Calculated properties

With DFT-HSE06, we obtain for V_Ga near the interface of pseudomorphic Al0.5Ga0.5N on GaN(0001) (depth 6.2 Å in GaN, interface 1 = Ga-polar (0001) GaN meeting Al0.5Ga0.5N, 4 N nearest neighbours) (remark: one site in one model; this method missed its lab check) a (-1/-2) charge transition level above the VBM of Al0.5Ga0.5N of 2.30 eV, a (-1/-2) charge transition level below the CBM of Al0.5Ga0.5N of 1.85 eV, a (-2/-3) charge transition level above the VBM of GaN of 2.23 eV, a (-2/-3) charge transition level below the CBM of GaN of 0.98 eV, a (-2/-3) charge transition level above the VBM of Al0.5Ga0.5N of 2.71 eV and a (-2/-3) charge transition level below the CBM of Al0.5Ga0.5N of 1.44 eV.